Calculated properties

Within r2SCAN meta-GGA, neutral antisite Ir on the Mo sublattice (IrMo) in Ti$_4$MoIr$_3$ intermetallic (I4/mmm, No. 139) (32-site supercell, all Δμ = 0 relative to the elemental phases) is found to have an E$_{form}$ of 0.05 eV. Neutral H at an interstitial site (H$_{\mathrm{i}}$) in Y$_3$In$_3$TiS$_8$ (yttrium indium titanium sulfide) (R$\bar{3}$m, No. 166) (30-site supercell, all Δμ = 0 relative to the elemental phases) was studied in r²SCAN+rVV10, where its E$_{form}$ equals 1.11 eV. A neutral Sb interstitial (Sb$_{\mathrm{i}}$) in GaIn$_5$As$_2$Sb$_4$ (Pm, No. 6) (24-site supercell, all Δμ = 0 relative to the elemental phases) was studied in r2SCAN meta-GGA (remark: doubtful: it includes the strain energy of another functional's geometry), where its E$_{form}$ equals 1.36 eV. Within DFT (PBEsol), a neutral In vacancy in InGa3As2Sb2 (C2) (32-atom cell, from the pure elements) is found to have an E$_{form}$ of 2.34 eV. Neutral antisite Sn on the Ag sublattice (SnAg) in AgAuSn intermetallic (F$\bar{4}$3m, No. 216) (24-site supercell, all Δμ = 0 relative to the elemental phases) was studied in MS-B86bl, where its E$_{form}$ equals -0.44 eV. The neutral La vacancy (VLa) in LaRhAl$_5$ intermetallic (P4/mmm, No. 123) (28-site supercell, all Δμ = 0 relative to the elemental phases) was studied in r²SCAN+SOC (remark: doubtful: it includes the strain energy of another functional's geometry), where its E$_{form}$ equals 3.33 eV. Within DFT (PBEsol), a neutral P vacancy in InGa3PAs3 (Pmm2) (32-atom cell, from the pure elements) is found to have an E$_{form}$ of 2.59 eV. The neutral Ir vacancy (VIr) in Hf$_3$Ir$_2$Au$_3$ intermetallic (P$\bar{6}$2m, No. 189) (24-site supercell, all Δμ = 0 relative to the elemental phases) was studied in r2SCAN meta-GGA (remark: doubtful), where its E$_{form}$ equals 2.02 eV. Within HSE06 hybrid DFT, a neutral Ba interstitial (Ba$_{\mathrm{i}}$) in BaHAt (P4/nmm, No. 129) (24-site supercell, all Δμ = 0 relative to the elemental phases) (remark: doubtful: it includes the strain energy of another functional's geometry) is found to have an E$_{form}$ of 4.40 eV. Neutral antisite Y on the Sb sublattice (YSb) in YK$_2$SbTe$_4$ (P2/m, No. 10) (32-site supercell, all Δμ = 0 relative to the elemental phases) was studied in BLYP (remark: doubtful: it includes the strain energy of another functional's geometry), where its E$_{form}$ equals -4.00 eV. Within r²SCAN+rVV10, the neutral Nb vacancy (VNb) in Sr$_2$CaNbO$_6$ (strontium calcium niobium oxide) (P2$_1$/c, No. 14) (40-site supercell, all Δμ = 0 relative to the elemental phases) is found to have an E$_{form}$ of 11.77 eV. Within SCAN, a neutral Rb interstitial in RbMg4Sb3 (P4/mmm) (32-atom cell, from the pure elements) (remark: doubtful: it includes the strain energy of another functional's geometry) is found to have an E$_{form}$ of 1.11 eV. Within r2SCAN meta-GGA, neutral Ar at an interstitial site (Ar$_{\mathrm{i}}$) in NiSrTeO$_6$ (P312, No. 149) (27-site supercell, all Δμ = 0 relative to the elemental phases) is found to have an E$_{form}$ of 3.90 eV. Within OFR2, a neutral Zr vacancy (17-fold site) in Zr5Sb3S (P-31m) (54-atom cell, from the pure elements) (remark: doubtful: it includes the strain energy of another functional's geometry) is found to have an E$_{form}$ of 1.39 eV. Neutral antisite Ru on the W sublattice (RuW) in WMo$_2$Ru$_5$ intermetallic (Fmm2, No. 42) (32-site supercell, all Δμ = 0 relative to the elemental phases) was studied in rev-vdW-DF2 (remark: doubtful: it includes the strain energy of another functional's geometry), where its E$_{form}$ equals 0.28 eV. The neutral Sc vacancy (VSc) (next to 8 Mg and 6 Sc) in CaMg$_5$Sc$_4$ intermetallic (P4/mmm, No. 123) (40-site supercell, all Δμ = 0 relative to the elemental phases) was studied in BEEF-vdW (remark: doubtful: it includes the strain energy of another functional's geometry), where its E$_{form}$ equals 1.49 eV. Within MACE-MPA-0 (machine-learned potential), neutral antisite Fe on the Co sublattice (FeCo) in Ga$_2$CoIr$_2$FeHf$_2$ (P$\bar{4}$m2, No. 115) (32-site supercell, all Δμ = 0 relative to the elemental phases) is found to have an E$_{form}$ of 0.36 eV. Within vdW-DF3-opt1, neutral C at an interstitial site (C$_{\mathrm{i}}$) in CaRhAl$_{11}$ intermetallic (P$\bar{1}$, No. 2) (26-site supercell, all Δμ = 0 relative to the elemental phases) (remark: doubtful: it includes the strain energy of another functional's geometry) is found to have an E$_{form}$ of 0.18 eV. Within GAM, the neutral S vacancy (VS) (site 1 of 3) in Zn$_6$S$_3$Se$_2$Te (Cm, No. 8) (36-site supercell, all Δμ = 0 relative to the elemental phases) (remark: doubtful: it includes the strain energy of another functional's geometry) is found to have an E$_{form}$ of 3.03 eV. Within r²SCAN+SOC, a neutral Cu interstitial (Cu$_{\mathrm{i}}$) in Hf$_2$Cu$_2$Ga intermetallic (P4/mbm, No. 127) (30-site supercell, all Δμ = 0 relative to the elemental phases) (remark: doubtful: it includes the strain energy of another functional's geometry) is found to have an E$_{form}$ of 0.81 eV. Within DFT (PBEsol), neutral antisite Zr on the Bi sublattice (ZrBi) (site 2 of 2) in CaBi$_2$ZrO$_6$ (calcium bismuth zirconium oxide) (R3, No. 146) (30-site supercell, all Δμ = 0 relative to the elemental phases) is found to have an E$_{form}$ of -4.70 eV. Within r2SCAN meta-GGA, the neutral Y vacancy (VY) in NaYTl$_2$Cl$_6$ (sodium yttrium thallium chloride) (R$\bar{3}$, No. 148) (40-site supercell, all Δμ = 0 relative to the elemental phases) is found to have an E$_{form}$ of 10.86 eV. Within OFR2, a neutral Te interstitial (Te$_{\mathrm{i}}$) in Pt$_5$Se$_9$Te (P3m1, No. 156) (45-site supercell, all Δμ = 0 relative to the elemental phases) (remark: doubtful: it includes the strain energy of another functional's geometry) is found to have an E$_{form}$ of 1.59 eV. Neutral O at an interstitial site (O$_{\mathrm{i}}$) in PdZn$_7$ intermetallic (Fm$\bar{3}$m, No. 225) (supercell of 32 atoms, under palladium-rich conditions) was studied in MACE-MPA-0 (machine-learned potential), where its E$_{form}$ equals -1.58 eV.